Computed values

otherwise clean Si(001)-2×1 in which one Ga atom sits in the nearest like top site that has no bond to the site, reaction Cl* + H* → HCl(g) (recombinative desorption) at neighbouring atoms of two dimers in one row (Si-Cl and Si-H), 2.36 nm² surface cell by transition-state theory on HSE06-D3(BJ)//r²SCAN+rVV10 (remark: r2SCAN+rVV10 missed its lab check on barriers; the products lie above the transition state; the saddle may be that of another motion) -> log10 of the rate constant of crossing the barrier in s⁻¹ (400 °C) -3.1, log10 of the rate constant of crossing the barrier in s⁻¹ (600 °C) 1.0, log10 of the rate constant of crossing the barrier in s⁻¹ (800 °C) 3.6, log10 of the rate constant of crossing the barrier in s⁻¹ (1000 °C) 5.4
Rh_4 on clean α-Al2O3(0001), adsorption only, no surface reaction by HSE06+D3(BJ)//r²SCAN+rVV10 (remark: the same calculation in r2SCAN+rVV10 missed its lab check; the flat form isn't level) -> energy of the heaped or upright form less the flat-lying form 0.32 eV
amorphous In-Ga-Zn oxide (In:Ga:Zn = 3:1:2), Zn atom (neighbours O at 1.92, 1.98, 2.01 and 2.03 Å; nearest metal Ga at 3.00 Å; 2.03 Å from the defect) at an O vacancy (charge +2; the missing O was bonded to 2 In and 1 Zn; nearest metals Zn at 2.0 Å, In at 2.3 Å, In at 2.6 Å, Ga at 3.2 Å and Zn at 3.3 Å) by LAK on r²SCAN geometries (remark: such values missed their lab check; a learned potential made the glass; the sign means little, as η is near 1) -> quadrupole coupling C_Q of ⁶⁷Zn -19.1 MHz, field-gradient asymmetry η 0.97
dinickel silicide (Pnma), off-center B on the Ni site, Ni site, Wyckoff 4c, nearest neighbor Si, dNN = 2.32 Å by r2SCAN meta-GGA -> relaxation volume (192-site supercell) 1.0 Å³, distance from the defect atom to the nearest Ni atom 1.93 Å, displacement of the B defect atom from the center of its site 1.17 Å, Bader charge of the B defect atom -0.30 e
MoF2 on N-precovered Mo(110) (8.0 N/nm²), surface cell area 1.12 nm² by rev-vdW-DF2 (remark: this method missed its lab check on clean surfaces; the surface itself rearranges) -> formation energy (against Mo(s), HF(g) and H2(g)) -1.91 eV, change in adsorption energy from the clean surface (positive if weaker) 0.01 eV
gas-phase reaction WEt6 + H2O → WEt5(OH) + C2H6 by PBE0-D3(BJ) -> magnitude of the transition state's imaginary frequency 1230 cm-1, O-H distance in the transition state (breaking bond) 1.212 Å, W-C distance in the transition state (breaking bond) 2.503 Å, C-H distance in the transition state (forming bond) 1.405 Å, W-O distance in the transition state (forming bond) 2.222 Å
ferroelectric lithium niobate, N-for-O substitution (NO) by HSE06 hybrid DFT (remark: an unsure finite-size correction; the host's gap is unsure; not checked against measurements) -> transition level above valence band (+5/+4) 1.90 eV, transition level below conduction band (+5/+4) 3.33 eV
AlN(10-10) with NH2 and H coadsorbed one per site on all first-layer Al and N atoms respectively, band of the C-C stretch of CH3 bonded to C (mixed with the rock of CH3 bonded to C; one mode per cell) at the reacting site after the step N-H* + Hf(NEtMe)4 → N-Hf(NEtMe)3* + HNEtMe, cell area 0.9 nm² by rev-vdW-DF2 (remark: the product may have lower forms) -> mean length of the stretching bonds 1.534 Å
dangling bond on a Si atom with two Si-Ge bonds and one Si-Si bond near the interface of a HfO2/SiO2 gate stack on Si0.75Ge0.25(001) pseudomorphically strained to Si, 0.6 Å into the Si0.75Ge0.25 from interface 4, the lower (001) face of Si0.75Ge0.25 against SiO2, total charge 0, reaction: Si-H + HF → Si-F + H2 by r²SCAN + harmonic transition-state theory (remark: one path at one site in one model; the products have a lower arrangement; only H's modes are counted; no tunnelling; not checked against measurements) -> kinetic isotope effect on the reverse rate, hydrogen over deuterium (at 125 °C) 1.8, kinetic isotope effect on the reverse rate, hydrogen over deuterium (at 400 °C) 1.8
gas-phase reaction TiCp2Me2 + H2 → TiCp2HMe + CH4 by CCSD(T)//PBE0-D3(BJ) (remark: not checked against measurements) -> reaction enthalpy at 298 K -44.0 kJ/mol
the reaction CH3CHCH2* → CH3CHCH* + H* on Si-terminated CoSi2(111) by harmonic transition-state theory on optB88-vdW//rev-vdW-DF2 (remark: the same calculation in rev-vdW-DF2 missed its lab check on barriers; the saddle has no imaginary mode on a rigid slab) -> log10 of the forward rate constant in s⁻¹ (200 °C) 6.5, log10 of the forward rate constant in s⁻¹ (300 °C) 7.6, log10 of the forward rate constant in s⁻¹ (400 °C) 8.3, log10 of the backward rate constant in s⁻¹ (300 °C, per site at unit coverages) 3.8, log10 of the reaction probability per collision from the gas (300 °C) -5.9
isolated Sc⁰–Hg⁰ atom pair, lowest electronic state found, classical scattering, repulsive part of the potential, vs. center-of-mass energy by scalar-relativistic CCSD(T) (remark: not checked against measurements) -> momentum-transfer cross section (at 100 eV) 4.68 Å²
Si(001)/SiO2 system, Si dangling bond (backed by three Si, a model of the Pb1 centre) near the interface, 0.6 Å into the Si from interface 2, total charge 0, reaction: Si-H + NH3 → Si-NH2 + H2 by RPBE (remark: one path at one site in one model; an end point may not be fully relaxed; the path dips below its start; not checked against measurements) -> energy of the initial state relative to the neutral passivated site alone and NH3 in the gas 1.76 eV
interstitial H in amorphous In-Ga-Zn oxide (In:Ga:Zn = 1:2:1), mean over O sites bonded to 1 In + 3 Ga by r2SCAN meta-GGA (remark: a learned potential made the glass; not checked against measurements) -> energy relative to the average O site (charge +1) 0.10 eV
polar Pca2₁ Hf0.5Zr0.5O2 containing Be on 3.12% of cation sites together with compensating O-site vacancies on 1.56% of O sites, zero stress, one Zr16Hf15BeO63 SQS supercell, best unconstrained minimum-energy path found for switching 32 f.u. by HSE06 on r²SCAN+rVV10 geometries (remark: not checked against measurements) -> switching barrier 30.6 meV per formula unit
indium gallium zinc oxide (R3m), Fe-for-Zn substitution (FeZn), ordered approximant, q = +2 defect with 4 unpaired e⁻ by HSE06 hybrid DFT (remark: its small supercell probably lowers the symmetry) -> distance from Fe to O (the nearest O) 1.79 Å, stretching force constant between Fe and O (the nearest O) 11.1 eV/Å², distance from Fe to O (the 2nd to 3rd nearest O) 1.88 Å, stretching force constant between Fe and O (the 2nd to 3rd nearest O) 8.0 eV/Å², distance from Fe to O (the 4th nearest O) 1.89 Å, stretching force constant between Fe and O (the 4th nearest O) 7.1 eV/Å²
acid dissociation [VO(C6H5O2)(OH)(H2O)2]⁺(aq) ⇌ [VO(C6H5O2)(OH)2](aq) + H2O + H⁺(aq), ligand, in any protonation state: catecholate by ωB97M-V/C-PCM//B3LYP-D4 with no outer waters and a literature proton hydration energy (remark: the same calculation in ωB97M-V/SMD missed its lab check) -> pKa at 25 °C -10.8
gas-phase dissociative electron attachment e⁻ + Mo(iPrCp)2H → Mo(iPrCp)H⁻ + iPrCp by PBE0-D3(BJ)//ωB97X-D3(BJ) (remark: not checked against measurements; a ground state's spin is unsure) -> thermochemical threshold energy at 0 K 4.09 eV
(Ga, Ta):HfO2, antipolar orthorhombic Pbca, Ga/(all cations) = 12.5%, Ta/(all cations) = 12.5%, cell and ions relaxed to zero stress, single Hf24Ga4Ta4O64 SQS cell by DFT (PBEsol) (remark: not checked against measurements) -> theoretical band gap (counting any defect levels) 3.52 eV
hydroxylated monoclinic-phase HfO2 (-111), OH site density 2.3 per nm² terminal plus 2.3 per nm² bridging, reaction O-H* + HfI4 → O-HfI3* + HI (first ligand exchange), 1.31 nm² surface cell by transition-state theory on rev-vdW-DF2//r²SCAN+rVV10 (remark: r2SCAN+rVV10 missed its lab check on barriers; a higher saddle may lie on the way; a lower path may exist; other bonds change too; the products lie above the transition state) -> log10 of the rate constant of crossing the barrier in s⁻¹ (from the adsorbed state, 100 °C) 1.8, log10 of the rate constant of crossing the barrier in s⁻¹ (from the adsorbed state, 200 °C) 4.1, log10 of the rate constant of crossing the barrier in s⁻¹ (from the adsorbed state, 300 °C) 5.7, log10 of the rate constant of crossing the barrier in s⁻¹ (from the adsorbed state, 400 °C) 6.8
ionizing collision of an electron with a free ReO2Br molecule producing ReO2 + Br⁺ + 2e by PBE0-D3(BJ)//ωB97X-D3(BJ) (remark: not checked against measurements) -> thermochemical threshold energy at 0 K 15.82 eV
dissociation of PtO2 into PtO and O in the gas phase by r²SCAN-D4//ωB97X-D3(BJ) (remark: not checked against measurements) -> bond dissociation energy at 0 K 5.04 eV
NiCl2(10-14), reaction Ni* + 2 Cl* + H2O(g) → Ni vacancy + NiCl(OH)(g) + HCl(g) at a top Ni atom (originally bonded to 5 Cl), 1.44 nm² cell by ωB97M-V//r²SCAN+rVV10 (remark: r2SCAN+rVV10 missed its lab check on which materials etch) -> overall reaction energy per atom removed 4.29 eV
the aqueous reaction H3PO4 + W(O)2(OH)(OW(O)2(OH)) → W(O)2(OH)(OP(O)(OH)2) + W(O)2(OH)2, undissociated molecules at 1 mol/L in pure water, no explicit solvent by ωB97M-V/C-PCM//B3LYP-D4 (remark: checked against only a few measurements) -> Gibbs energy of reaction at 25 °C 14.7 kJ/mol
Ru(0001) (clean surface), tricarbonyl(trimethylenemethane)ruthenium adsorbed on a full inhibitor layer of 1,3-dimethylimidazol-2-ylidene (bound by IMe → C5H7N2* + ½ H2; 3.8 per nm²), less one molecule per cell,, 1.57 nm² supercell by r²SCAN+rVV10 (remark: the adsorbed precursor has a lower state, perhaps behind a barrier) -> shortest distance from the molecule's H to an inhibitor's H 2.09 Å, height of the precursor's Ru above the undisturbed layer's top heavy atom 1.5 Å, net Bader charge of the adsorbed molecule -0.07 e
gaseous As(OMe), name: methoxoarsenic by binary-encounter-Bethe (BEB) theory on Hartree-Fock orbitals with an ωB97M-V threshold (remark: not checked against measurements) -> total electron-impact ionization cross section at 10 eV 0.300 Å², total electron-impact ionization cross section at 12 eV 0.758 Å², total electron-impact ionization cross section at 15 eV 1.64 Å², total electron-impact ionization cross section at 20 eV 3.26 Å², total electron-impact ionization cross section at 30 eV 5.69 Å², total electron-impact ionization cross section at 50 eV 7.61 Å²
Cl-terminated Si0.5Ge0.5(100)-(2×1) (one Cl per dimer atom), reaction SiH2Cl2 → SiH2Cl* + Cl* (opening one of the surface's Si-Ge bonds), 1.22 nm² periodic slab, gas held at 10 Pa by transition-state theory on HSE06-D3(BJ)//r²SCAN+rVV10 (remark: r2SCAN+rVV10 missed its lab check on sticking probabilities; a lower path may exist; one random arrangement of the alloy; with estimated vibrations) -> log10 of the rate constant of the reaction from the adsorbed state in s⁻¹ (250 °C) -10.9
isolated Na⁰–Ca⁰ atom pair, most stable electronic state found, plus sign indicates excess positive charge on the Ca side by scalar-relativistic r²SCAN -> dipole moment (1.5 Å apart) 1.51 D, dipole moment (1.6 Å apart) 1.17 D, dipole moment (1.8 Å apart) 0.58 D, dipole moment (2 Å apart) 0.14 D, dipole moment (2.2 Å apart) -0.18 D, dipole moment (2.4 Å apart) -0.40 D
gaseous Zn4(dmae)4(Me)4 in the saturated vapor over solid Zn4(dmae)4(Me)4, molecular crystal, SG P42/n, 2 f.u./primitive cell by r²SCAN+rVV10//rev-vdW-DF2 (remark: the same calculation in rev-vdW-DF2 missed its lab check on differences between like compounds; melting and decomposition are ignored) -> mole fraction (at the temperature where the vapor pressure is 1 Torr) 0.53
dissociation of adsorbed AlHCl into adsorbed AlH and Cl on Co(0001) by harmonic transition-state theory on r²SCAN+rVV10//rev-vdW-DF2 (remark: the same calculation in rev-vdW-DF2 missed its lab check on barriers; the saddle is mainly another motion than the bond's breaking) -> log10 of the forward rate constant in s⁻¹ (200 °C) 11.6, log10 of the forward rate constant in s⁻¹ (300 °C) 11.7, log10 of the forward rate constant in s⁻¹ (400 °C) 11.8, log10 of the backward rate constant in s⁻¹ (300 °C, per site at unit coverages) 8.9
isolated Mg⁰–Rh⁰ atom pair, lowest electronic state found, classical scattering, repulsive part of the potential, vs. center-of-mass energy by scalar-relativistic MP2 (remark: not checked against measurements) -> momentum-transfer cross section (at 100 eV) 3.49 Å², momentum-transfer cross section (at 300 eV) 2.10 Å², momentum-transfer cross section (at 1000 eV) 1.04 Å², momentum-transfer cross section (at 3000 eV) 0.495 Å²
gas-phase reaction Ir(EtCp)(cod) → Ir(EtCp) + cod, cod: 1,5-cyclooctadiene by CCSD(T)//PBE0-D3(BJ) (remark: not checked against measurements) -> reaction enthalpy at 298 K 506.7 kJ/mol